First-principles data

1. Zr2O3S (P4/nmm, tetragonal): an independent-particle absorption spectrum (r²SCAN, shifted to HSE06's gap) calculated optical absorption edge minus bandgap 0.10 eV, birefringence at a wavelength of 589 nm 0.053, index of refraction at 589 nm 2.79
2. mercurous molybdate (P2/c, monoclinic): an independent-particle absorption spectrum (r²SCAN, shifted to HSE06's gap) calculated optical absorption edge minus bandgap 0.35 eV, birefringence at a wavelength of 589 nm 0.334, index of refraction at 589 nm 2.10
3. SnMoO4 (I41/a, tetragonal): an independent-particle absorption spectrum (r²SCAN, shifted to HSE06's gap) calculated optical absorption edge minus bandgap 0.21 eV, birefringence at a wavelength of 589 nm 0.418, index of refraction at 589 nm 2.84
4. Ba3InAsP2 (Cmce, orthorhombic), gap: HSE06, wavelength: 589, thickness: 50: an independent-particle absorption spectrum (r²SCAN, shifted to HSE06's gap) calculated optical absorption edge minus bandgap 0.20 eV, index of refraction at 589 nm 3.46, birefringence at a wavelength of 589 nm 0.223